formula  symmetry  system  experimental value  functional  result
LaFe2As2  P3_221  -  -  DFT (PBE)  unit-cell parameter a 6.826 Å; lattice parameter c 6.910 Å
GeSi2O6  C2  -  -  DFT (PBEsol)  unit-cell parameter a 8.659 Å; cell parameter along the b axis 4.923 Å; lattice parameter c 5.506 Å; density ρ 3.181 g/cm^3; mean nearest-neighbor separation 1.639 Å; lattice angle β of the conventional cell 90.64 deg
Hf4Si3Ge  P2/m  at 10 GPa  -  DFT (PBEsol)  unit-cell parameter a 4.499 Å; cell parameter along the b axis 3.799 Å; lattice parameter c 7.555 Å; density ρ 11.21 g/cm^3; mean nearest-neighbor separation 2.669 Å; average distance from the Hf site to its 12 nearest neighbors 2.853 Å
In3GaP4  R3m  -  -  DFT (PBE)  unit-cell parameter a 4.135 Å; lattice parameter c 40.60 Å; density ρ 4.458 g/cm^3; mean nearest-neighbor separation 2.503 Å; minimum distance from Ga to its nearest neighbors 2.384 Å; longest Ga–X distance (X = first-shell neighbor) 2.492 Å
KBiTe2  R-3m  +1.6% biaxial strain in the (0001) plane  -  DFT (PBE)  unit-cell parameter a 4.670 Å; lattice parameter c 24.61 Å; density ρ 5.394 g/cm^3; mean nearest-neighbor separation 3.300 Å; minimum distance from Bi to its nearest neighbors 3.203 Å; longest Bi–X distance (X = first-shell neighbor) 3.203 Å
manganese dioxide  Pnnm  -  MnO2 (phase not stated): density = 5 g/cm³ (298 K)  DFT (PBEsol)  unit-cell parameter a 4.336 Å; cell parameter along the b axis 4.412 Å; lattice parameter c 2.832 Å; density ρ 5.329 g/cm^3; mean nearest-neighbor separation 1.867 Å; minimum distance from O to its nearest neighbors 1.867 Å
tantala  Pmmn  -  Ta2O5 (orthorhombic): density = 8.02 g/cm³ (theoretical density)  DFT (PBEsol)  unit-cell parameter a 3.845 Å; cell parameter along the b axis 13.02 Å; lattice parameter c 3.867 Å; density ρ 7.584 g/cm^3; mean nearest-neighbor separation 1.930 Å
Hf2CN  R-3m  -  -  r2SCAN meta-GGA  unit-cell parameter a 3.234 Å; lattice parameter c 15.86 Å; density ρ 13.28 g/cm^3; mean nearest-neighbor separation 2.282 Å; minimum distance from C to its nearest neighbors 2.275 Å; longest C–X distance (X = first-shell neighbor) 2.275 Å
NbVWO8  Cm  -  -  DFT (PBEsol)  unit-cell parameter a 20.05 Å; cell parameter along the b axis 3.755 Å; lattice parameter c 3.880 Å; density ρ 5.182 g/cm^3; mean nearest-neighbor separation 1.801 Å; lattice angle β of the conventional cell 90.50 deg
BaSnF4  P4/nmm  -  a = 4.356 Å (powder, X-ray diffraction), density = 5.15 g/cm³ (tetragonal, X-ray density)  PBE+D3(BJ)  unit-cell parameter a 4.403 Å; lattice parameter c 10.87 Å; density ρ 5.232 g/cm^3; mean nearest-neighbor separation 2.343 Å; minimum distance from F to its nearest neighbors 2.096 Å; longest F–X distance (X = first-shell neighbor) 2.640 Å
Ca4Ni6O13  Fmm2  -  -  PBE+U  unit-cell parameter a 12.74 Å; cell parameter along the b axis 12.75 Å; lattice parameter c 9.007 Å
HgZn2S2Se  Imm2  -  -  DFT (PBEsol)  unit-cell parameter a 3.930 Å; cell parameter along the b axis 11.95 Å; lattice parameter c 5.640 Å; density ρ 5.947 g/cm^3; mean nearest-neighbor separation 2.378 Å
Li3FeB3O7  P-1  -  -  PBE+U  unit-cell parameter a 3.323 Å; cell parameter along the b axis 8.783 Å; lattice parameter c 9.698 Å
RbGdZnF6  P21/m  -  -  PBE+U  unit-cell parameter a 6.851 Å; cell parameter along the b axis 6.212 Å; lattice parameter c 7.533 Å; lattice angle β of the conventional cell 112.7 deg
Ti5MoIr6  Pm  -1.5% biaxial strain in the (010) plane  -  DFT (PBEsol)  unit-cell parameter a 5.326 Å; cell parameter along the b axis 4.490 Å; lattice parameter c 7.309 Å; density ρ 14.27 g/cm^3; mean nearest-neighbor separation 2.581 Å; minimum distance from Mo to its nearest neighbors 2.584 Å
h-boron nitride  -  -2% uniaxial strain along [11-20]  unstrained BN (hexagonal, P63/mmc): a = 2.509, c = 6.674 Å, density = 2.26 g/cm³ (polycrystal, pyrolytic BN, zero porosity)  rev-vdW-DF2  unit-cell parameter a 2.506 Å; lattice parameter c 6.540 Å; density ρ 2.346 g/cm^3; mean nearest-neighbor separation 1.433 Å; minimum distance from B to its nearest neighbors 1.433 Å; longest B–X distance (X = first-shell neighbor) 1.448 Å
Al3PAsSb  P3m1  at 4 GPa  -  DFT (PBE)  unit-cell parameter a 4.035 Å; lattice parameter c 9.934 Å; density ρ 3.659 g/cm^3; mean nearest-neighbor separation 2.427 Å; minimum distance from P to its nearest neighbors 2.354 Å; longest P–X distance (X = first-shell neighbor) 2.425 Å
W3MoO12  Pmm2  -0.8% biaxial strain in the (001) plane  -  DFT (PBE)  unit-cell parameter a 5.305 Å; cell parameter along the b axis 10.62 Å; lattice parameter c 4.060 Å; density ρ 6.096 g/cm^3; mean nearest-neighbor separation 1.823 Å; minimum distance from W to its nearest neighbors 1.759 Å
Pb3Sn3S5Se  Cm  -1.5% biaxial strain in the (001) plane  -  DFT (PBEsol)  unit-cell parameter a 13.57 Å; cell parameter along the b axis 4.081 Å; lattice parameter c 11.75 Å; density ρ 6.799 g/cm^3; mean nearest-neighbor separation 2.840 Å; minimum distance from Sn to its nearest neighbors 2.764 Å
Hf3ZrO8  Pmm2  -0.5% uniaxial strain along [001]  -  DFT-LDA  unit-cell parameter a 3.538 Å; cell parameter along the b axis 7.076 Å; lattice parameter c 5.060 Å; density ρ 9.893 g/cm^3; mean nearest-neighbor separation 2.057 Å; minimum distance from Zr to its nearest neighbors 2.070 Å
In2AlAsSb2  F222  -1.5% biaxial strain in the (001) plane  -  DFT (PBEsol)  unit-cell parameter a 3.032 Å; cell parameter along the b axis 7.730 Å; lattice parameter c 24.11 Å; density ρ 6.759 g/cm^3; mean nearest-neighbor separation 2.801 Å; minimum distance from Al to its nearest neighbors 2.783 Å
Ba4BiAs  Cmcm  -  -  DFT (PBE)  unit-cell parameter a 7.374 Å; cell parameter along the b axis 18.62 Å; lattice parameter c 7.424 Å; density ρ 5.430 g/cm^3; mean nearest-neighbor separation 3.479 Å; minimum distance from Ba to its nearest neighbors 3.402 Å
Sn5Ge3O8  Cm  at 1 GPa  -  rev-vdW-DF2  unit-cell parameter a 4.892 Å; cell parameter along the b axis 4.665 Å; lattice parameter c 22.78 Å; density ρ 6.003 g/cm^3; mean nearest-neighbor separation 2.030 Å; minimum distance from O to its nearest neighbors 1.922 Å
GdNiTl4  Cmcm  -  -  PBE+U  unit-cell parameter a 4.616 Å; cell parameter along the b axis 17.41 Å; lattice parameter c 7.366 Å